First-principles data

Calculations on SrC$_{2}$O$_{2}$N$_{2}$ in No. 161 with HSE06 hybrid DFT yield a computed lowest direct bandgap of 5.40 eV and a computed fundamental gap including spin–orbit effects of 5.38 eV.